Computed values

PbSiS4 (space group P-4m2) by PBE+D3(BJ) => stiffness matrix element C33 26.81 GPa, stiffness matrix element C44 11.09 GPa, isotropic Poisson ratio (VRH) 0.283
Mn6IrNi (space group P-6m2) by r2SCAN => volume 10.9 A^3/atom
NbMo2 (space group I4/mmm) by optB88-vdW => bulk modulus 234 GPa
La2O2Se (space group P-3m1) by PBEsol (remark: without LO-TO splitting) => ω_max(Γ) 388 cm-1
GaAl2Sb3 (space group Imm2) by SCAN (remark: doubtful: it includes the strain energy of another functional's geometry) => energy relative to the ordered Cm structure 0.215 meV per atom
Hf2SnPtS8 (space group P2/m), -0.8% [100] uniaxial strain by revPBE => electron effective mass 0.49 m_e
ordered In0.5Al0.5Sb (space group Cm), (010) in-plane biaxial strain of -0.75% by PBEsol => longest center-to-vertex distance in the Al coordination polyhedron 2.692 Å, out-of-plane strain normal to (010) 0.554 %
NbCrCN (space group P3m1), (11-20) in-plane biaxial strain of +2% by PBE => calculated electronic band gap 0.00 eV
FeCo2Pt (space group Cm), -0.75% [001] uniaxial strain by EAM (force field) => ΔE vs. the undeformed cell 0.479 meV per atom, applied uniaxial stress (σ > 0 for tension) -1.694 GPa
BaPbHf2O6 (space group P4/mmm) by PBEsol => stiffness matrix element C33 357.8 GPa, stiffness matrix element C44 78.96 GPa, isotropic Poisson ratio (VRH) 0.268, isotropic aggregate V_P 5.743 km s⁻¹, v_t (polycrystal) 3.231 km s⁻¹, θ_D from elastic constants 443.1 K
ordered Si1.5Ge0.5C (space group Cmc21) by PBE (remark: doubtful) => electronic DOS in a window of about ±0.4 eV centered on the Fermi energy 0.188 states/eV per atom
TiGeSi4N8 (space group Pm) by PET-MAD-S 1.6 (machine-learned potential) => volume 11.3 A^3/atom